At the MACE-MPA-0 (machine-learned potential) level, AgCuTa2O6 in R32 shows a V/N of 12 Å^3/atom.

At the r2SCAN level, SrSn2Sb2 in P-3m1 (in the SrZn2Sb2 lattice) shows a mean nearest-neighbour distance of 2.933 Å and an average Sn-site bond length (4 nearest neighbors) of 3.010 Å.